Computed values

Compound	Space group	Method	Volume [Å³/atom]
La6As3P2Te	C2/m, #12	r²SCAN+rVV10	29.5